compound, symmetry, theory, enthalpy of formation [eV atom⁻¹]
Sc2Ni3Al9, C2/c, DFT (r2SCAN), -0.59